First-principles data

amorphous In-Zn oxide (In:Zn = 1:1), In atom (bonded to 5 O; 2.67 Å from the defect) at interstitial H (charge -1; as H on metal; nearest metals In at 1.8 Å, In at 2.7 Å, Zn at 2.9 Å, In at 2.9 Å and Zn at 3.5 Å); LAK on r²SCAN geometries (remark: such values missed their lab check, which had only other elements; a learned potential made the glass; the structure isn't a minimum in HSE06; usually not the lowest form at this charge); ¹¹⁵In quadrupolar coupling constant C_Q: -220 MHz
In<sub>2</sub>O<sub>3</sub> in the amorphous phase, In atom (bonded to 5 O; 3.72 Å from the defect) at an O vacancy (charge +2; the missing O was bonded to 3 In; nearest metals In at 2.0 Å, In at 2.1 Å, In at 2.2 Å, In at 3.4 Å and In at 3.6 Å); DFT-r2SCAN (remark: such values missed their lab check, which had only other elements; a learned potential made the glass); ¹¹⁵In quadrupolar coupling constant C_Q: -112 MHz; quadrupolar asymmetry: 0.89
amorphous oxide of In and Zn in the atomic ratio 5:1, In atom (neighbours O at 2.01, 2.04, 2.09 and 2.19 Å; nearest metal In at 3.25 Å; 2.42 Å from the defect) at an O vacancy (charge +2; the missing O was bonded to 3 In; nearest metals In at 2.3 Å, In at 2.4 Å, In at 2.4 Å, In at 3.2 Å and In at 3.5 Å); DFT-r2SCAN (remark: such values missed their lab check, which had only other elements; a learned potential made the glass); ¹¹⁵In quadrupolar coupling constant C_Q: 326 MHz; quadrupolar asymmetry: 0.77
amorphous In-Ga-Zn oxide (In:Ga:Zn = 4:1:1), In atom (bonded to 5 O at 2.10 to 2.22 Å), defect-free, quenched sample 6; HSE06 on r²SCAN geometries (remark: such values missed their lab check, which had only other elements; a learned potential made the glass); ¹¹⁵In quadrupolar coupling constant C_Q: 322 MHz
amorphous oxide of In and Ga in the atomic ratio 2:1, In atom (with a share of the trapped electrons; neighbours O at 2.11, 2.12 and 2.15 Å; nearest metal In at 2.75 Å; 1.8 Å from the defect) at an O vacancy (charge 0; the missing O was bonded to 4 In; nearest metals In at 1.8 Å, In at 2.1 Å, In at 2.3 Å, In at 2.7 Å and Ga at 3.7 Å); LAK on r²SCAN geometries (remark: such values missed their lab check, which had only other elements; a learned potential made the glass); ¹¹⁵In quadrupolar coupling constant C_Q: 218 MHz; quadrupolar asymmetry: 0.42
InGaZnO<sub>4</sub> in the amorphous phase, In atom (bonded to 5 O; to 6 O without the defect; 2.13 Å from the defect) at an O vacancy (charge +2; the missing O was bonded to 3 In; nearest metals In at 2.1 Å, In at 2.2 Å, In at 2.4 Å, Ga at 3.2 Å and In at 3.3 Å); LAK on r²SCAN geometries (remark: such values missed their lab check, which had only other elements; a learned potential made the glass); ¹¹⁵In quadrupolar coupling constant C_Q: -170 MHz
amorphous oxide with a metal composition of In:Ga:Zn = 10:1:1, In atom (with a share of the trapped electrons; neighbours O at 2.04, 2.29, 2.41 and 2.55 Å; nearest metal In at 2.98 Å; 2.51 Å from the defect) at interstitial H (charge -1; as a hydroxyl; nearest metals In at 2.5 Å, In at 2.6 Å, In at 2.7 Å, In at 2.7 Å and In at 3.0 Å); DFT-r2SCAN (remark: such values missed their lab check, which had only other elements; a learned potential made the glass; it may ionize in a larger cell; metals trap two of the electrons, and in HSE06 such forms are almost never as stable as charge +1; includes a lasting rearrangement of the glass); ¹¹⁵In quadrupolar coupling constant C_Q: -517 MHz; quadrupolar asymmetry: 0.21
amorphous oxide of In and Zn in the atomic ratio 2:1, In atom (bonded to 5 O; 3.82 Å from the defect) at an O vacancy holding two H (charge 0; as two H on metals; the missing O was bonded to 4 In; nearest metals In at 1.7 Å, In at 2.4 Å, In at 2.4 Å, In at 2.8 Å and Zn at 3.7 Å); LAK on r²SCAN geometries (remark: such values missed their lab check, which had only other elements; a learned potential made the glass; includes a lasting rearrangement of the glass); ¹¹⁵In quadrupolar coupling constant C_Q: -194 MHz
amorphous oxide of In and Ga in the atomic ratio 1:1, In atom (bonded to 5 O; 3.73 Å from the defect) at an O vacancy holding one H (charge -1; as H on metal; the missing O was bonded to 2 In and 1 Ga; nearest metals Ga at 1.5 Å, In at 1.8 Å, In at 2.3 Å, Ga at 3.0 Å and Ga at 3.3 Å); DFT-r2SCAN (remark: such values missed their lab check, which had only other elements; a learned potential made the glass; it may ionize in a larger cell; metals trap two of the electrons, and in HSE06 such forms are almost never as stable as charge +1); ¹¹⁵In quadrupolar coupling constant C_Q: 233 MHz; quadrupolar asymmetry: 0.62
amorphous In-Ga oxide (In:Ga = 3:1), In atom (bonded to 6 O at 2.08 to 2.45 Å), defect-free, quenched sample 7; DFT-r2SCAN (remark: such values missed their lab check, which had only other elements; a learned potential made the glass; the sign means little, as η is near 1); ¹¹⁵In quadrupolar coupling constant C_Q: -229 MHz; quadrupolar asymmetry: 0.95
amorphous In-Ga-Zn oxide (In:Ga:Zn = 5:1:6), In atom (bonded to 6 O; to 5 O without the defect; 2.88 Å from the defect) at interstitial H (charge -1; as a hydroxyl; nearest metals Zn at 2.2 Å, Zn at 2.4 Å, In at 2.5 Å, Zn at 2.7 Å and In at 2.7 Å); LAK on r²SCAN geometries (remark: such values missed their lab check, which had only other elements; a learned potential made the glass; it may ionize in a larger cell; metals trap two of the electrons, and in HSE06 such forms are almost never as stable as charge +1; the sign means little, as η is near 1); ¹¹⁵In quadrupolar coupling constant C_Q: 217 MHz
amorphous In-Ga-Zn oxide (In:Ga:Zn = 3:1:1), In atom (bonded to 5 O at 2.04 to 2.48 Å), defect-free, quenched sample 6; DFT-r2SCAN (remark: such values missed their lab check, which had only other elements; a learned potential made the glass); ¹¹⁵In quadrupolar coupling constant C_Q: -353 MHz; quadrupolar asymmetry: 0.86
amorphous oxide with a metal composition of In:Ga:Zn = 3:2:1, In atom (bonded to 6 O; 3.67 Å from the defect) at an O vacancy with one H 2.3 Å away (charge -1; as H on metal; the missing O was bonded to 2 In and 2 Ga; the metals nearest to the vacant site are In at 1.8 Å, Ga at 2.2 Å, In at 2.4 Å, Ga at 2.4 Å and In at 2.8 Å); HSE06 on r²SCAN geometries (remark: such values missed their lab check, which had only other elements; a learned potential made the glass; metals trap two of the electrons, and in HSE06 such forms are almost never as stable as charge +1); ¹¹⁵In quadrupolar coupling constant C_Q: 128 MHz
amorphous oxide with a metal composition of In:Ga:Zn = 2:1:3, In atom (bonded to 4 O at 2.04 to 2.12 Å), undefected host, quenched structure no. 5; HSE06 on r²SCAN geometries (remark: such values missed their lab check, which had only other elements; a learned potential made the glass; the sign means little, as η is near 1); ¹¹⁵In quadrupolar coupling constant C_Q: -293 MHz
amorphous oxide of In and Ga in the atomic ratio 1:2, In atom (bonded to 5 O; 3.19 Å from the defect) at interstitial H (charge +1; as a hydroxyl; nearest metals Ga at 2.5 Å, In at 2.6 Å, Ga at 2.7 Å, Ga at 2.8 Å and In at 3.2 Å); HSE06 on r²SCAN geometries (remark: such values missed their lab check, which had only other elements; a learned potential made the glass); ¹¹⁵In quadrupolar coupling constant C_Q: 221 MHz
amorphous oxide with a metal composition of In:Ga:Zn = 2:1:2, In atom (bonded to 5 O; 3.23 Å from the defect) at interstitial H (charge -1; as a hydroxyl; nearest metals In at 2.6 Å, In at 2.7 Å, Ga at 2.7 Å, In at 2.8 Å and In at 3.0 Å); HSE06 on r²SCAN geometries (remark: such values missed their lab check, which had only other elements; a learned potential made the glass; it may ionize in a larger cell; metals trap two of the electrons, and in HSE06 such forms are almost never as stable as charge +1; includes a lasting rearrangement of the glass); ¹¹⁵In quadrupolar coupling constant C_Q: -218 MHz